First-principles data

We ran PW91 on Hf4Ta2CN5 (P-3m1) and found that its mean density of states in a window of roughly ±0.4 eV centred on EF is 0.246 states/eV per atom. We ran DFT (PBE) on Fe4Co8ZnGe3 (R-3m) and found that its V/N is 12 A^3/atom.